Simulation summary

According to DFT (PBE), the (110) surface plane of LiAg2Ge [Fm-3m, No. 225] (11.4-Å-thick slab) has a calculated bandgap of 0.00 eV.

According to DFT (PBEsol), GaVC2 [R3m, No. 160] has a m_e* of 0.63 m_e.

According to DFT (PBE), ordered Na0.5Li0.5Ta0.5Nb0.5S3 [R3, No. 146] has a ΔE_f of -0.94 eV/atom.

At the r2SCAN meta-GGA level, the (010) surface plane of Sn2Sb2SeTe4 [Cm, No. 8] (9.1-Å-thick slab) shows a calculated bandgap of 0.00 eV.

At the r2SCAN meta-GGA level, a (100) film of NaGa4 (about 8 Å thick) shows a work function φ of 3.94 eV.

At the PBE0@PBE level, the (10-10) surface plane of GaN (11.0-Å-thick slab) shows a calculated bandgap of 3.56 eV. When bulk GaN (wurtzite, P63mc) is measured, the band gap is 3.45 eV (298 K).

At the DFT (PBE) level, the (001) surface plane of rutile RuO2 (4.6-Å-thick slab) shows a work function φ of 4.40 eV. Experiment gives RuO2 (P42/mnm) a work function of 5 eV.

According to DFT (PBE), ordered Cd0.5Zn0.5Sn0.5Ge0.5O3 [R3, No. 146] has a ΔE_f of -1.44 eV/atom.